Calculated properties

| compound | space group | case | theory | remark | result |
|---|---|---|---|---|---|
| monoclinic HfO2 | - | nitrogen–nitrogen complex (N_i–N_i) | hybrid DFT (HSE06) | N_i–N_i(+6) may not be converged; N_i can rearrange into a lower defect | pair binding energy (positive = bound) for N_i^{•••} + N_i^{•••} -> (N_i-N_i)^{••••••} -1.20 eV |
| monoclinic ZrO2 | P21/c | aluminum–carbon complex (Al_Zr–C_O) | DFT (r2SCAN) | the host may rearrange around Al_Zr–C_O(+5); Al_Zr–C_O(+5) may not be converged; C_O(+6) may not be converged | pair binding energy (positive = bound) for Al_Zr′ + C_O^{••••••} -> (Al_Zr-C_O)^{•••••} 2.57 eV |
| α-quartz SiO2 | P3221 | Hf on Si's site next to Mg on Si's site | PBE0 | the host may rearrange around Hf_Si–Mg_Si(0); the host may rearrange around Mg_Si(0) | pair binding energy (positive = bound) for Hf_Si^{×} + Mg_Si^{×} -> (Hf_Si-Mg_Si)^{×} 1.99 eV |